chalcopyrite CuGaS2, (101) facet, top layer Cu, then S and Cu, from the bulk band edges by HSE06 => VBM depth below vacuum 5.85 eV
rock-salt SrSe in Fm-3m, no. 225, (210) facet, top layer half a layer of SrSe, then SrSe, from the bulk band edges by r2SCAN+rVV10 => VBM depth below vacuum 4.84 eV
Rb3Nb2Br9 in P6_3/mmc, no. 194, (10-10) facet, top layer Br, then half a layer of Rb and 4 Br, from the bulk band edges by HSE06 => VBM depth below vacuum 4.82 eV
Sc4O4S3 in Amm2, no. 38, (100) facet, top layer half a layer of ScO, then S, from the bulk band edges by HSE06 => VBM depth below vacuum 5.75 eV
KB5O7(OH)2·H2O in P2_1/c, no. 14, (100) facet, top layer H, then O2H, from the bulk band edges by r2SCAN+rVV10 => VBM depth below vacuum 7.34 eV
ordered In0.5Al0.5N in Pmc2_1, no. 26, (110) facet, top layer InAlN2, then InAlN2, from the bulk band edges by HSE06 => VBM depth below vacuum 5.88 eV
defect chalcopyrite ZnGa2S4 in I-4, (110) surface, ending in half a plane of GaS2 over ZnGaS2, from the bulk band edges by HSE06 => VBM depth below vacuum 7.62 eV
beta-PbTeO3, (110) facet, top layer half a layer of Pb2Te2, then O, from the bulk band edges by HSE06 => VBM depth below vacuum 5.77 eV
Ag3(NO3)2(N3) in Cmc2_1, no. 36, (010) facet, top layer N, then NO4, from the bulk band edges by r2SCAN => VBM depth below vacuum 6.04 eV
Bi2Cu2O2TeS in P4mm, no. 99, (101) facet, top layer S, then Cu, from the bulk band edges by HSE06 => VBM depth below vacuum 5.09 eV
Zn2SnO4 in Cmmm, (111) surface, ending in 2 O over Zn, from the bulk band edges by r2SCAN => VBM depth below vacuum 6.43 eV [measured: Zn2SnO4 (Fd-3m): ionisation energy 7.94 eV]
Ag2GaAlS4 in I-4, no. 82, (101) facet, top layer Ag, then S, Ag, S and Ga, from the bulk band edges by HSE06 => VBM depth below vacuum 6.35 eV
MoO3 in Pna2_1, no. 33, (100) facet, top layer O, then half a layer of O and Mo, from the bulk band edges by r2SCAN => VBM depth below vacuum 8.56 eV [measured: MoO3 (Pnma): ionisation energy 9.5 eV]
K2(H6TeO6)(SeO4) in C2/c, (11-1) surface, ending in KO (out of KO2) over O (out of OSe), Se (out of OSe), O, H, O (out of KO2) and 2 H, from the bulk band edges by r2SCAN => VBM depth below vacuum 7.34 eV
Ba2Cu2ThS5 in C2/m, no. 12, (001) facet, top layer half a layer of S, then BaS, from the bulk band edges by r2SCAN => VBM depth below vacuum 5.74 eV
Ca3Mg2Cu2Sb4 in P-3m1, no. 164, (10-11) facet, top layer Cu, then Sb, Ca, Mg and Sb, from the bulk band edges by r2SCAN+rVV10 => VBM depth below vacuum 3.47 eV
BaCu2GeS4 in P3_121, no. 152, (10-10) facet, top layer half a layer of S, then S and Cu, from the bulk band edges by r2SCAN => VBM depth below vacuum 4.85 eV
SrTa4O11 in P6_322, no. 182, (10-12) facet, top layer O, then Ta2O, O and 5 O, from the bulk band edges by r2SCAN => VBM depth below vacuum 7.14 eV
Ca4P2Te in I-42d, no. 122, (100) facet, top layer half a layer of Te, then 2 Ca, from the bulk band edges by r2SCAN+rVV10 => VBM depth below vacuum 4.27 eV
Ca2ScTaN4 in P2/m, no. 10, (111) facet, top layer 2 N, then Ca2ScTa, from the bulk band edges by HSE06 => VBM depth below vacuum 3.61 eV
LaOS in Cmce, (110) surface, ending in La over S, from the bulk band edges by r2SCAN => VBM depth below vacuum 3.36 eV
scheelite-type SrMoO4, (112) facet, top layer O, then O, from the bulk band edges by r2SCAN => VBM depth below vacuum 7.56 eV
Ba6SrZr(BO3)6 in R-3, no. 148, (02-21) facet, top layer B, then O, from the bulk band edges by r2SCAN => VBM depth below vacuum 5.13 eV
YF3 in P-3c1, no. 165, (10-11) facet, top layer F, then half a layer of F, half a layer of F and Y, from the bulk band edges by r2SCAN => VBM depth below vacuum 9.51 eV